Computed values

compound & space group & system & functional & remark & result \\
\hline
free monolayer of h-BN & - & one impact of a neutral 75 eV Ar atom, incident along the normal, aimed at a point 0.1 Å from the highest B atom, on a line that passes 0.10 Å from B at the top and 1.38 Å from N at the top, slab at 0 K & r2SCAN molecular dynamics & not checked against measurements; one trajectory, not a mean & number of the slab's bonds left broken (between the atoms that remain, after relaxing) 0.00 \\
dissociation of adsorbed SiCl₂I into adsorbed SiCl₂ and I on the Co/Si-terminated CoSi(100) surface & - & - & r2SCAN+rVV10//rev-vdW-DF2 & not checked against measurements; the slab's lower magnetic state isn't used & reaction energy relative to isolated adsorbed species, without coadsorbate interactions -0.06 eV \\
surface reaction MoHF₅(ads) + H(ads) → MoF₅(ads) + H₂(ads) on Mo(110) & - & - & r2SCAN+rVV10//rev-vdW-DF2 & the same calculation in rev-vdW-DF2 missed its lab check; only an estimate, as no saddle converged & ΔE‡ from the separately adsorbed reactants 1.34 eV \\
polar Pca2_1 HfO₂(001) slab between the (110) faces of two molybdenum electrodes shorted together & - & monodomain film of 8 cation layers, body-centered cubic molybdenum strained to match it, abrupt interfaces, cubic fluorite as the nonpolar reference & r2SCAN+rVV10 & not checked against measurements & P_⊥ (E = 0, mid-film structure, vs. cubic fluorite) 57.8 μC cm⁻²; electric flux density at the center of the film 58.4 μC cm⁻²; out-of-plane strain at the film center relative to bulk with the same in-plane lattice parameters -0.2 %; bulk ⟨Δz⟩ (mean out-of-plane polar cation–anion offset) 0.29 Å \\
θ-Al₂Cu & I4/mcm, no. 140 & Hf replacing Cu (HfCu) & RPBE & not checked against measurements & lowest principal value of the force dipole tensor (positive when it dilates the crystal) 10.9 eV; intermediate eigenvalue of the elastic dipole tensor (positive for lattice expansion) 10.9 eV; P_1 (elastic dipole principal values ordered P_1 ≥ P_2 ≥ P_3, positive for dilatation of the crystal) 14.3 eV \\
underdense amorphous InGaZnO₄ of density 4.75 g/cm³ & - & O atom (bonded to 2 Ga and 1 Zn; 3.99 Å from the defect) at an O vacancy (charge +2; the missing O was bonded to 2 In and 1 Zn; nearest metals Zn at 2.4 Å, Zn at 2.8 Å, In at 2.9 Å, Ga at 3.9 Å and Zn at 4.0 Å) & r²SCAN & not checked against measurements; a learned potential made the glass; includes a lasting rearrangement of the glass; without the cell's charged background, about 0.2 eV higher per unit of positive charge; with the core hole its sign may differ & O 1s XPS binding energy shift (initial-state approximation) referenced to the mean of all O sites in the defect-free film 0.43 eV; O 1s BE shift (initial state only, same atom, defective minus pristine) -0.10 eV \\
gas-phase dissociation Ta(NtBu)(OH)2⁻ → Ta(NtBu)(OH) + OH⁻ & - & - & ωB97M-V//ωB97X-D3(BJ) & not checked against measurements; spin-contaminated & fragmentation energy at 0 K 4.65 eV \\
Sn(NMe2)4 adsorbed on α-cristobalite SiO2(101) with 4.9 single silanols per nm² & - & molecular adsorbate, areal density 0.61 nm⁻² & rev-vdW-DF2//r2SCAN+rVV10 & the same calculation in r2SCAN+rVV10 missed its lab check & adsorption energy (negative if bound) -1.24 eV \\
a-Si₃N₄ slab terminated by NH₂ (4.3 nm⁻²) and NH (4.3 nm⁻²) & - & MoO2Cl2 adsorbed on a full inhibitor layer of 2,2,6,6-tetramethyl-3,5-heptanedione (enol) (bound by Hthd + NH2* → C11H19O2* + NH3; 1.7 per nm²), less one molecule per cell,, 1.16 nm² periodic slab model & r2SCAN+rVV10 & one patch of a glass that a learned potential made; the reference layer relaxed to a lower form; the slab has a lower form & minimum O(molecule)–H(surface) distance 2.20 Å; minimum Cl(molecule)–H(surface) distance 2.36 Å; minimum Mo(molecule)–N(surface) distance 2.27 Å; precursor Mo height above the top non-hydrogen atom of the undisturbed layer -3.1 Å; total Bader charge of the adsorbed molecule -0.25 e \\
interstitial H in the near-interface region of the Al₂O₃/GaN(0001) system & - & depth 3.7 Å in amorphous Al₂O₃ from interface 1 (Ga-polar (0001) GaN/a-Al₂O₃), q = +1: bonded to 1 O, q = -1: bonded to 2 Al & TASK & one site in one model; one charge is only metastable; its depth differs with its charge; the same calculation in HSE06 missed its lab check & E_t − E_v (+1/0), GaN 4.39 eV \\
gaseous SiF4(py) & - & name: tetrafluoro(pyridine)silicon & ωB97M-V//ωB97X-D3(BJ) & - & cation relaxation energy, E(relaxed) − E(at neutral geometry), for a cation in loosely bound fragments -1.12 eV; anion relaxation energy (E_relaxed − E_neutral geometry) -0.61 eV \\
vacancy-compensated Ba-doped Pca2₁ HfO₂, Ba on 3.12% of cation sites and vacancies on 1.56% of O sites & - & ε = +2% (biaxial), (001) film, Hf₃₁BaO₆₃ SQS supercell, uniform P reversal, spacer and polar layers trading places & r²SCAN & the same calculation in r2SCAN+rVV10 missed its lab check; real films switch at far lower fields & intrinsic switching field from the maximum slope of the energy path, forward 18.5 MV/cm; intrinsic switching field from the maximum slope of the energy path, backward 16.2 MV/cm \\
TiN (100), bare & - & reaction [C4H7O]* + Mo(NtBu)2(NMe2)2 → NMe2* + [C4H7O]Mo(NtBu)2(NMe2)* (Mo(NtBu)2(NMe2)2 = bis(tert-butylimido)bis(dimethylamido)molybdenum) at a full inhibitor layer of butanal (bound by butanal → C4H7O* + ½ H2; 5.6 per nm²), 1.78 nm² periodic slab model & optB88-vdW//r2SCAN+rVV10 & not checked against measurements; from a constrained structure, not a true saddle & ΔE‡ relative to the separated reactants 5.12 eV \\
amorphous indium-gallium oxide (1:5 In:Ga) & - & Ga atom (with a share of the trapped electrons; neighbours O at 1.92, 1.96, 2.03 and 2.18 Å; nearest metal Ga at 2.48 Å; 4.47 Å from the defect) at interstitial H (charge -1; as a hydroxyl; nearest metals Ga at 2.4 Å, Ga at 2.4 Å, In at 2.5 Å, In at 2.6 Å and Ga at 3.0 Å) & HSE06 on r2SCAN geometries & such values missed their lab check; a learned potential made the glass; metals trap two of the electrons, and in HSE06 such forms are almost never as stable as charge +1 & ⁷¹Ga NMR quadrupolar coupling parameter C_Q -25.3 MHz; EFG asymmetry parameter η 0.80 \\
diamond cubic Si & - & Sb–C defect pair (Sb_Si–Cᵢ), charge -1, Cs symmetry, local vibrational mode: the 3rd highest of 3, mostly of atoms other than the defect's C & PBEsol at r2SCAN's lattice & - & vibrational wavenumber in the harmonic approximation using a cell with 64 sites and a single k point 527 cm^-1 \\
theta-Al2O3 & C2/m & F on O's site, charge 0, spin 1/2, on the O site with 3 Al at a mean 1.79 Å, about Cs symmetry & PBEsol on HSE06 geometries & this charge is never the stable one & spin population summed over all Al atoms 0.59 electrons; spin population summed over all F atoms 0.10 electrons; spin population summed over all O atoms 0.31 electrons \\